Computed values

shorted Hf0.5Zr0.5O2-based FeCAP (Pca21 phase, (111) orientation) with Rh(111) electrodes, 6 cation planes thick, ordered alloy, fcc Rh strained to fit the film, abrupt single-domain model, polarization counted from cubic fluorite, with 1/2 O removed and 1/2 N added for each outermost cation at its top interface, polarized toward the top interface
functional: RPBE on r²SCAN+rVV10 geometries
remark: not checked against measurements; includes any change in the interface's reconstruction
energy change from the stoichiometric interface (relative to O2 and N2 at 0 K, uncorrected): 2.43 eV per O replaced

zero-bias junction of FE Hf0.5Zr0.5O2(001) (Pca2_1) with Ta-terminated TaN(111) on both sides, 8 cation planes thick, ordered alloy, rock-salt TaN strained to fit the film, abrupt single-domain model, polarization counted from cubic fluorite, with 1/2 O removed and 1/2 F added for each outermost cation at its top interface, polarized toward the top interface
functional: RPBE on r²SCAN+rVV10 geometries
remark: not checked against measurements; an electrode reconstructed; an electrode reconstructed in the reference capacitor; includes any change in the interface's reconstruction
energy change from the stoichiometric interface (relative to O2 and F2 at 0 K, uncorrected): 0.22 eV per O replaced